First-principles data

## CoCu intermetallic (P$\bar{6}$m2), (11$\bar{2}$0) surface plane, 6.1 Å film
GGA-PBEsol results
γ$_{surf}$: 2.31 J m⁻²

## Ga$_2$Al$_2$P$_3$As (11$\bar{2}$0) surface (R3m), 3.9 Å film
GGA-PBE results
γ$_{surf}$: 0.59 J m⁻²

## platinum nickel silicide (PtNiSi$_2$) (Pmc2$_1$), (010) surface plane, 17.6 Å film
PET-OMat-S (machine-learned potential) results
γ$_{surf}$: 1.83 J m⁻²

## KCaCO$_3$F (11$\bar{2}$0) surface (P$\bar{6}$m2), 12.9 Å film
SevenNet-0 (machine-learned potential) results
γ$_{surf}$: 0.45 J m⁻²

## RuWO5 (Amm2), (010) surface, 5.9 Å film
GGA-PBEsol results
γ$_{surf}$: 1.07 J m⁻²

## AuCuSn$_2$ intermetallic (Pnnm), (001) surface plane, 8.6 Å film
SevenNet-l3i5 (machine-learned potential) results
γ$_{surf}$: 0.55 J m⁻²

## rock-salt nickel oxide (001) surface, 12.6 Å film
GGA-PBE results
remark: not the ground state
γ$_{surf}$: 0.62 J m⁻²

## Al$_2$Se$_3$ (aluminum selenide) (Cc), (010) surface plane, 6.7 Å film
PBEsol+D3 results
remark: doubtful: it includes the strain energy of another functional's geometry
γ$_{surf}$: 0.18 J m⁻²

## Te$_2$GeO$_6$ (010) surface (P2$_1$/c), 6.9 Å film
GGA-PBEsol results
γ$_{surf}$: 0.50 J m⁻²

## titanium niobium nitride (TiNbN$_2$) (I4$_1$/amd), (001) surface plane, 4.3 Å film
r²SCAN results
γ$_{surf}$: 1.41 J m⁻²

## rock-salt lead telluride (001) surface, 9.7 Å film
PET-OMat-S (machine-learned potential) results
γ$_{surf}$: 0.17 J m⁻²

## Rh2O3(II)-type indium oxide (010) surface, 8.4 Å film
GGA-PBE results
γ$_{surf}$: 1.23 J m⁻²

## pyrite-type nickel disulfide (001) surface (Pa$\bar{3}$), 8.3 Å film
GGA-PBEsol results
γ$_{surf}$: 0.35 J m⁻²

## NiAg2Cu3 (C2/m), (100) surface, 4.0 Å film
EAM (force field) results
γ$_{surf}$: 1.33 J m⁻²

## GaSe (gallium selenide) (P6$_3$/mmc), (11$\bar{2}$0) surface plane, 7.7 Å film
AM05 results
remark: doubtful: it includes the strain energy of another functional's geometry
γ$_{surf}$: 0.17 J m⁻²

## Zn$_5$S$_2$Te$_3$ (11$\bar{2}$0) surface (R3m), 4.1 Å film
GGA-PBEsol results
γ$_{surf}$: 0.24 J m⁻²

## LuRu2Si2 (I4/mmm), (100) surface, 6.2 Å film
PET-OMAD-S (machine-learned potential) results
γ$_{surf}$: 2.34 J m⁻²

## KAlF$_4$ (potassium tetrafluoroaluminate) (I$\bar{4}$m2), (100) surface plane, 7.3 Å film
GGA-PBEsol results
γ$_{surf}$: 0.17 J m⁻²

## hafnium tantalum niobium carbide (HfTaNbC$_3$) (Imm2), (010) surface plane, 4.5 Å film
rev-vdW-DF2 results
remark: doubtful: it includes the strain energy of another functional's geometry
γ$_{surf}$: 2.16 J m⁻²

## Y2OTe2 (P-6m2), (11-20) surface, 4.0 Å film
SevenNet-0 (machine-learned potential) results
γ$_{surf}$: 0.49 J m⁻²

## cubic boron arsenide (110) surface (F$\bar{4}$3m), 13.5 Å film
LAK results
remark: doubtful: it includes the strain energy of another functional's geometry
γ$_{surf}$: 1.61 J m⁻²

## PbGeSSe (100) surface (Pmn2$_1$), 4.1 Å film
PET-OMAD-S (machine-learned potential) results
γ$_{surf}$: 0.27 J m⁻²

## CoAl$_6$ intermetallic (Immm), (010) surface plane, 7.5 Å film
PET-OMat-S (machine-learned potential) results
γ$_{surf}$: 0.99 J m⁻²

## tantalum tungsten molybdenum phosphide (TaWMoP$_3$) (P3m1), (11$\bar{2}$0) surface plane, 9.7 Å film
PET-OMat-S (machine-learned potential) results
γ$_{surf}$: 2.28 J m⁻²

## GaAl$_2$Sb$_2$As (100) surface (Imm2), 4.3 Å film
GGA-PBE results
γ$_{surf}$: 0.43 J m⁻²

## tantalum niobium carbide (TaNbC$_2$) (R$\bar{3}$m), (010) surface plane, 9.4 Å film
r²SCAN results
γ$_{surf}$: 3.29 J m⁻²

## CoNiGe$_2$Si$_2$ (11$\bar{2}$0) surface (R3m), 7.8 Å film
GGA-PBEsol results
γ$_{surf}$: 1.40 J m⁻²

## titanium cobalt silicide (TiCoSi) (Pnma), (100) surface plane, 12.2 Å film
SevenNet-l3i5 (machine-learned potential) results
γ$_{surf}$: 2.21 J m⁻²

## potassium sodium chloride (K$_4$NaCl$_5$) (C2/m), (100) surface plane, 6.4 Å film
PBE+D3(BJ) results
remark: doubtful: it includes the strain energy of another functional's geometry
γ$_{surf}$: 0.53 J m⁻²

## rutile hafnium oxide (001) surface, 8.0 Å film
GGA-PBE results
remark: doubtful: it includes the strain energy of another functional's geometry
γ$_{surf}$: 1.93 J m⁻²

## zirconium titanium silicide (ZrTiSi$_2$) (Pmc2$_1$), (010) surface plane, 15.4 Å film
DFT-LDA results
remark: doubtful: it includes the strain energy of another functional's geometry
γ$_{surf}$: 2.69 J m⁻²

## Nb$_2$AlC MAX phase (11$\bar{2}$0) surface (P6$_3$/mmc), 4.7 Å film
MACE-MPA-0 (machine-learned potential) results
γ$_{surf}$: 2.36 J m⁻²